Calculated properties

| crystal | space group | system | method | remark | result |
|---|---|---|---|---|---|
| clean Cu(111) | - | RuO4 adsorbed on a full inhibitor layer of pivalic acid (bound by tBuCOOH → C5H9O2* + ½ H2; 3.4 per nm²), 1.48 nm² slab cell, gas phase at 10 Pa | transition-state theory on r2SCAN+rVV10 | not checked against measurements; the inhibitors move aside, over an unknown barrier; with estimated vibrations | base-10 logarithm of the equilibrium fractional coverage of the intact adsorbate at 250 °C, without reactions 0.0 |
| SiH3OC(CH3)(CHC(CH3)(O))(ads) → SiH2OC(CH3)(CHC(CH3)(O))(ads) + H(ads) on Pt(111) | - | - | r2SCAN+rVV10//rev-vdW-DF2 | the same calculation in rev-vdW-DF2 missed its lab check; it probably has a faster way to split; the saddle is mainly another motion than the bond's breaking; the top lies below the separated reactants or products | transition-state energy relative to the gas-phase reactant -1.63 eV |
| dried amorphous SiO2, with strained, exposed Si and 1.4 free OH per nm² | - | reaction GeCl4 → GeCl3* + Cl* (opening one of the surface's Si-O bonds), 1.45 nm² cell | r2SCAN+rVV10 | one patch of a glass that a learned potential made; the slab has a lower form | Bader atomic charge of the Si atom taking part in the reaction, at the transition state 3.30 e; Bader atomic charge of the O atom taking part in the reaction, at the transition state -1.60 e; Bader atomic charge of the Ge atom taking part in the reaction, at the transition state 2.01 e; Bader atomic charge of the Cl atom taking part in the reaction, at the transition state -0.56 e |
| a-InGaZnO (In:Ga:Zn = 1:1:4) | - | Zn atom (bonded to 5 O; 3.71 Å from the defect) at an O vacancy holding one H (charge -1; as H on metal; the missing O was bonded to 2 Ga and 1 Zn; nearest metals Ga at 1.8 Å, Zn at 1.9 Å, Ga at 2.7 Å, Ga at 3.1 Å and Ga at 3.4 Å) | LAK on r2SCAN geometries | such values missed their lab check; a learned potential made the glass; it may ionize in a larger cell; metals trap two of the electrons, and in HSE06 such forms are almost never as stable as charge +1; the sign means little, as η is near 1 | C_Q(⁶⁷Zn) -28.6 MHz |
| Ru(CH2CHCHCH)(CO)3 adsorbed on Ru(0001) | - | - | rev-vdW-DF2 | - | shortest ruthenium-ruthenium bond from adsorbate to surface 2.53 Å; shortest C-Ru distance (adsorbate C, surface Ru) 1.95 Å; shortest H-Ru distance (adsorbate H, surface Ru) 1.89 Å; adsorbate C–H bond length 1.19 Å; longest intra-adsorbate C-C bond length 1.45 Å; max. Ru-C bond length (adsorbate) 2.53 Å |
| gas-phase reaction SbH → Sb + H | - | - | a collision-limit estimate on CCSD(T)//PBE0-D3(BJ) | not checked against measurements | upper-bound log10 k(p→∞) at 200 °C, with k in s⁻¹ -11.4; upper-bound log10 k(p→∞) at 300 °C, with k in s⁻¹ -6.8; upper-bound log10 k(p→∞) at 400 °C, with k in s⁻¹ -3.6 |
| pristine InP(110) | - | reaction P2(g) → P2* (adsorption of a growth species), 1.47 nm² supercell | rev-vdW-DF2//r2SCAN+rVV10 | not checked against measurements | adsorption energy (negative if bound) -1.05 eV |
| a-InGaZnO (In:Ga:Zn = 2:3:1) | - | O atom (bonded to 3 In and 1 Ga at 1.90 to 2.30 Å), quenched sample no. 2, free of defects | r2SCAN with semicore states | such values missed their lab check; a learned potential made the glass | electric quadrupole coupling constant C_Q of the O-17 nucleus -2.29 MHz |
| IrOCl4⁺(g) dissociating from its rearranged geometry to IrCl4(g) and O⁺(g) | - | - | ωB97M-V//ωB97X-D3(BJ) | not checked against measurements | reaction energy for dissociation at 0 K 6.62 eV |
| a vacancy of O at the 180° domain wall on (010) in polar orthorhombic (Pca21) Hf0.5Zr0.5O2 | - | with the tetragonal pattern kept and the polar layers in register, cations ordered in planes that alternate along c, charge +2, defect at (0.25, 0.75, 0.25) of the non-polar parent's cell, 3-fold O site, one defect per 53 Å² of wall, wall moving with oxygen staying in its cation tetrahedron | r2SCAN on r2SCAN+rVV10 geometries | not checked against measurements; the wall slides freely from some places; uncorrected for its images' field, which can attract the wall | overall migration barrier of the domain wall past the defect in the easier direction 0.660 eV; Ea for domain-wall motion past the defect (overall, hard direction) 0.673 eV |
| α′-Ag3In | Pm-3m | (001) top surface, current along [100], single crystal with fully diffuse surfaces | r2SCAN + a Boltzmann size-effect model | not checked against measurements; its bulk resistivity comes from a calculation that missed its lab check | 295 K resistivity of a square nanowire, 5 nm × 5 nm cross-section 22.6 micro-ohm cm; 295 K resistivity of a square nanowire, 10 nm × 10 nm cross-section 14.0 micro-ohm cm; 295 K resistivity of a square nanowire, 20 nm × 20 nm cross-section 9.66 micro-ohm cm |
| zincblende gallium monoarsenide | #216 | F replacing As (F_As), F relaxes away from the ideal site, net defect charge +2, phonon scattering by carriers not included | r2SCAN + T-matrix and Boltzmann transport | this method missed its lab check on dopants that give free carriers; the defect's scattering is probably a little low | phonon thermal conductivity at room temperature and a defect density of 1 × 10¹⁷ cm⁻³ 42.5 W/(m K); lattice thermal conductivity (LTC) with 1 × 10^18 defects/cm^3 at room temperature 41.4 W/(m K); lattice heat conductivity for 1 × 10¹⁹ defects per cubic centimeter at room temperature 34.5 W/(m K); lattice thermal conductivity at room temperature for a defect concentration of 1 × 10²⁰ cm⁻³ 17.4 W/(m K); lattice thermal conductivity (LTC) with 1 × 10^21 defects/cm^3 at room temperature 6.03 W/(m K) |
| vacancy-compensated 12.5 cation% Y-doped HfO2 in the polar Pca21 structure (3.12% of O sites vacant, dopants grouped on neighbouring cation sites) | - | zero stress, Hf28Y4O62 supercell, single domain, axis 1 ∥ long axis, axis 3 ∥ P (fluorite reference) | r2SCAN | not checked against measurements | second-order elastic constant C11 318 GPa; second-order elastic constant C22 398 GPa; second-order elastic constant C33 388 GPa; second-order elastic constant C23 139 GPa; second-order elastic constant C13 93 GPa; second-order elastic constant C12 144 GPa |
| H–Ge(100)-2×1 (two H per dimer, one on each Ge) | - | ordered monolayer of the alkene C6H12 (Ge-H* + R-CH=CH2 → Ge-CH2CH2R*, R = butyl), packing density 3.13 molecules/nm², 1 per supercell | rev-vdW-DF2 | this kind of calculation missed its lab check; such changes were mostly too negative | Φ_coated − Φ_uncoated (step in E_vac at zero band bending) -0.65 eV |
| gaseous BH(CO) | - | name: carbonylhydridoboron | B2GP-PLYP-D3(BJ)//ωB97X-D3(BJ) | not checked against measurements | vertical ionization potential 9.33 eV; AIE 9.13 eV; vertical first electron affinity 0.98 eV; adiabatic electron affinity 1.10 eV; VDE of the anion 1.17 eV |
| gaseous Ru(Me-amd)2(CO)2 | - | Me-amd: N,N'-dimethylacetamidinato | PBE0-D3(BJ) | - | closest Ru-N separation between the central atom and its ligands 2.080 Å; longest ruthenium-nitrogen distance from centre to ligand 2.122 Å; coordination bond length Ru-C, central atom to ligand 1.857 Å; central Ru atomic charge from intrinsic atomic orbitals 0.82 e; Q_Bader of the central Ru 1.23 e |
| gaseous MoO2(NMe2) | - | name: (dimethylamido)dioxomolybdenum | ωB97M-V without VV10//ωB97X-D3(BJ) | not checked against measurements | static electronic polarizability (αxx + αyy + αzz)/3 12.2 Å^3 |
| gas-phase reaction Ru(cyclo[CHCHCHCHN])(EtCp) + SiF(OSiH3)3 → Ru(EtCp)F + Si(OSiH3)3(cyclo[NCHCHCHCH]) | - | second reactant: a molecular model of a fluoride; surface modeled: silica | collision-limit rate theory on ωB97M-V//ωB97X-D3(BJ) | not checked against measurements; no saddle was found, and the real rate may be far lower | common logarithm of an upper bound on the second-order rate coefficient in cm³ molecule⁻¹ s⁻¹ at 100 °C in the infinite-pressure limit -41.0; common logarithm of an upper bound on the second-order rate coefficient in cm³ molecule⁻¹ s⁻¹ at 200 °C in the infinite-pressure limit -34.0; common logarithm of an upper bound on the second-order rate coefficient in cm³ molecule⁻¹ s⁻¹ at 300 °C in the infinite-pressure limit -29.5; common logarithm of an upper bound on the second-order rate coefficient in cm³ molecule⁻¹ s⁻¹ at 400 °C in the infinite-pressure limit -26.3 |
| low-density a-InGaZnO4 model with ρ = 5.53 g·cm⁻³ | - | Zn atom (with a share of the trapped electrons; neighbours O at 1.96, 2.09 and 2.34 Å; nearest metal Zn at 2.49 Å; 2.47 Å from the defect) at interstitial H (charge -1; as a hydroxyl; nearest metals Ga at 2.4 Å, Zn at 2.5 Å, Zn at 2.5 Å, Zn at 2.9 Å and Ga at 3.1 Å) | HSE06 on r2SCAN geometries | such values missed their lab check; a learned potential made the glass; it may ionize in a larger cell; metals trap two of the electrons, and in HSE06 such forms are almost never as stable as charge +1; includes a lasting rearrangement of the glass; the sign means little, as η is near 1 | C_Q(⁶⁷Zn) -31.6 MHz; EFG asymmetry parameter η 0.98 |
| amorphous Ga-Zn oxide (Ga:Zn = 1:5) | - | Zn atom (bonded to 4 O; 3.64 Å from the defect) at an O vacancy (charge 0; the missing O was bonded to 2 Ga and 1 Zn; nearest metals Ga at 1.4 Å, Ga at 1.6 Å, Zn at 1.7 Å, Zn at 3.3 Å and Zn at 3.4 Å) | HSE06 on r2SCAN geometries | such values missed their lab check; a learned potential made the glass | C_Q(⁶⁷Zn) 21.9 MHz |
| hexagonal cadmium monosulfide | - | interstitial C atom (C_i) | HSE06 | a lower state may be missing; a further charge may be stable; this method missed its lab check | minimum stable charge state 0.00 e |
| reaction SiOCH(CH2N(CH3)2)(CH3)* → dmap* + Si* on Si-terminated NiSi2(111) | - | dmap: 1-dimethylamino-2-propoxide | harmonic transition-state theory on RPBE//rev-vdW-DF2 | no saddle was found on the path | decadic logarithm of the forward rate coefficient in s⁻¹ at 200 °C 12.5; decadic logarithm of the forward rate coefficient in s⁻¹ at 300 °C 12.7; decadic logarithm of the forward rate coefficient in s⁻¹ at 400 °C 12.9; log10 of the reverse rate coefficient in s⁻¹ per surface site at 300 °C, for unit coverages of the reacting species 6.2 |
| gas-phase dissociative ionization e⁻ + GeMe(CF3) → GeMe + CF3⁺ + 2 e⁻ | - | - | r2SCAN-D4//ωB97X-D3(BJ) | not checked against measurements | thermodynamic threshold energy at 0 K 11.73 eV |
| the gas-phase dissociative electron attachment e⁻ + CoH(CO)2 → Co(CO)2⁻ + H | - | - | PBE0-D3(BJ)//ωB97X-D3(BJ) | not checked against measurements; a ground state's spin is unsure | thermodynamic threshold energy at 0 K 1.28 eV |
| fragmentation of surface-bound HF into adsorbed F and H atoms on the Ni-terminated (100) facet of δ-Ni2Si (Miller indices for b < a < c) | - | - | optB88-vdW//rev-vdW-DF2 | not checked against measurements | reaction energy at infinite separation of the adsorbed species -0.83 eV |
| dissociative electron ionisation of an isolated SnH2 molecule giving neutral SnH, H⁺ and 2 outgoing electrons | - | - | r2SCAN-D4//ωB97X-D3(BJ) | not checked against measurements | thermodynamic threshold energy at 0 K 16.13 eV |
| partially I-substituted Si(111):H (one H per top Si atom, 5.2 H nm⁻² exchanged for I) | - | reaction H(surface) + HI(g) → I(surface) + H2(g), 1.15 nm² surface cell | rev-vdW-DF2//r2SCAN+rVV10 | r2SCAN+rVV10 missed its lab check on metals | mean energy change of the reaction on going from zero to this coverage -0.84 eV; interval-averaged reaction energy (coverage from 2.6/nm² to the current coverage) -0.68 eV |
| beta-gallium sesquioxide | - | P replacing O (P_O), charge 0, spin 1/2, on the O site with 3 Ga at a mean 1.91 Å, about Cs symmetry, nucleus: Ga with 3 O at 1.83 to 1.84 Å and 1 P at 2.20 Å, 2.2 Å from the atom with the most spin | r2SCAN on HSE06 geometries | this charge is never the stable one | nuclear quadrupole coupling constant (NQCC) of gallium-69 6.91 MHz; N↑ − N↓ in the atom's Voronoi cell 0.008 electrons |
| vitreous Al2SiO5 | - | one Ar atom, at the migration bottleneck of one glass model, inside a ring with 5 Al and 5 O members, centred 1.04 Å from the nearest atom before gas insertion, tightest contact 2.46 Å from guest Ar to host O | r2SCAN on r2SCAN+rVV10 geometries | not checked against measurements; a learned potential made the glass; bonds of the glass change | permeation barrier (highest point on the lowest-barrier path through the glass, relative to the free gas) 4.35 eV; ETS − E_min for diffusion (TS: highest point of the easiest path through the glass, min: lowest-energy site) 3.31 eV |
| an isolated pair of neutral Ne and Sr atoms | - | lowest electronic state found, spin-unrestricted | scalar-relativistic ωB97M-V | unlike r2SCAN's | net unpaired electron count at an internuclear distance of 0.3 Å 2; net unpaired electron count at an internuclear distance of 0.35 Å 2; net unpaired electron count at an internuclear distance of 0.4 Å 2; net unpaired electron count at an internuclear distance of 0.45 Å 2; net unpaired electron count at an internuclear distance of 0.5 Å 2; net unpaired electron count at an internuclear distance of 0.6 Å 2 |
| a-InZnO (In:Zn = 1:2) | - | Zn atom (bonded to 4 O; 3.64 Å from the defect) at interstitial H (charge +1; as a hydroxyl; nearest metals Zn at 2.4 Å, Zn at 2.6 Å, Zn at 2.6 Å, Zn at 2.6 Å and Zn at 2.7 Å) | HSE06 on r2SCAN geometries | such values missed their lab check; a learned potential made the glass; the structure isn't a minimum in HSE06 | C_Q(⁶⁷Zn) -9.6 MHz |
| free-standing (110) slab of tetragonal (P42/nmc) ZrO2 with 6 cation layers | - | indexed to lattice parameters 3.6, 3.6 and 5.2 Å, peroxo groups on both faces, from 1 added O per 26 Å² cell on each | HSE06 on r2SCAN+rVV10 geometries | this method missed its lab check; it may have no barrier to the lower form; only metastable; the k-mesh can miss a band edge | ionization energy from the bulk VBM averaged over both surfaces 8.85 eV |